Calculated properties

## α-cristobalite SiO2(101) with 4.9 single silanols per nm², reaction Sn-O-H* + Sn(NMe2)4 → Sn-O-Sn(NMe2)3* + HNMe2 (next cycle's ligand exchange; following O-H* + SnCl4 → O-SnCl3* + HCl and then O-SnCl3* + H2O → O-SnCl2(OH)* + HCl and then O-SnCl2(OH)* + H2O → O-SnCl(OH)2* + HCl and then O-SnCl(OH)2* + H2O → O-Sn(OH)3* + HCl; the grafted Sn is bonded to one O and one OH of the surface), 1.63 nm² cell
r2SCAN+rVV10 results
remark: the starting surface has a lower form
vacuum-aligned highest occupied eigenvalue of the slab in the final state without any gas-phase product: -4.68 eV
energy of the slab's lowest unoccupied state relative to the vacuum level after reaction and removal of any gas-phase product: -1.85 eV
post-step minus pre-step surface dipole moment per cell (outward positive, any released gas excluded): 0.70 e Å